First-principles data

| Formula | Space group | System | Method | Remark | Result |
|---|---|---|---|---|---|
| C2Mg2NbZr3 | P-3m1, No. 164 | P3m1 configuration, 0% heteroatomic pairs | HSE03 | doubtful: it includes the strain energy of another functional's geometry | E − E(P3m1 order, 17% unlike pairs) -1.393 meV atom⁻¹ |
| AgCoCuNi | Pmm2, No. 25 | ε_[001] = -0.5%, uniaxial | PBEsol+DMFT | - | largest paramagnetic-state d-shell local moment at long times 1.362 μ_B; largest instantaneous d-electron local moment 1.754 μ_B; quasiparticle mass enhancement 4.100 |
| Lu2O7Pb2 | Fd-3m, No. 227 | constrained to the Lu2Ru2O7 lattice | DFT-PBEsol | - | median ħω of optical transitions 7.599 eV |
| C24H12Cl4N4O2S8 | P-1, No. 2 | at a pressure of 1 GPa | r2SCAN+D3(BJ) | - | lowest zone-centre optic mode frequency (negative when imaginary) 43.10 1/cm |
| Ti3Sn | Pm-3m | - | DFT (LDA) | doubtful | mean Fermi velocity ⟨v_F⟩ 1.997 10⁵ m/s |
| GaPd2SbTi2 | Ama2, No. 40 | - | DFT-r2SCAN | doubtful | electron effective mass m* 1.13 m_0 |
| GeMnTe4 | C2/m, No. 12 | - | r2SCAN+rVV10 | - | calculated bandgap energy 0.00 eV |
| MoRh | P4/mmm | -0.8% biaxial strain in the (001) plane | LAK | - | density of states within about 0.2 eV of the Fermi energy 0.483 states/eV per atom; mean Fermi velocity ⟨v_F⟩ 7.759 10⁵ m/s |